Calculated properties

Crystal; Symmetry; System; Functional; Volume per atom [Å³ per atom]
KLa2FeO6; R-3, No. 148; -; CHGNet 0.3.0+D3(BJ) (machine-learned potential); 14.5
B2 iron monosilicide; -; (111) plane strained biaxially by -2%; DFT (PBEsol); 10.0
GaAl2BP4; R3m, No. 160; -; DFT (PBEsol); 18.1
LaAlS2; Pmn21, No. 31; -; HISS; 21.7
NaLiCdO2; P3m1, No. 156; (11-20) plane strained biaxially by +3%; r2SCAN meta-GGA; 12.8
BaPt2Ni; R-3m, No. 166; -; DFT-LDA; 22.0
AuAgIn3Sn; Pmm2, No. 25; external pressure of 1.5 GPa; r2SCAN meta-GGA; 23.7
Pt3Te2; R32; -; DFT-LDA; 20.5